DFT results

Task: estimate the transition-state theory on rev-vdW-DF2//r2SCAN+rVV10 result for the reaction N-H* + SiMe2(tBu)(NMe2) → N-SiMe2(tBu)* + HNMe2 (SiMe2(tBu)(NMe2) = (tert-butyl)(dimethylamino)dimethylsilane) on a-Si3N4 with 4.3 NH2/nm² and 4.3 NH/nm² (1.16 nm² surface unit cell, gas-phase pressure of 10 Pa) (remark: this method missed its lab check on sticking probabilities; its edge-sharing tetrahedra may be unusually reactive; one patch of a glass that a learned potential made; the slab has a lower form).
Answer: activation energy for reaction out of the adsorbed state from the Arrhenius equation at 250 °C 1.52 eV, log k (base 10, k in s⁻¹) for the surface reaction from the adsorbed state at 250 °C -3.5, log10 of the back-reaction rate constant in s⁻¹ at 250 °C -4.7 and log10 of the reactive sticking coefficient at 250 °C -17.0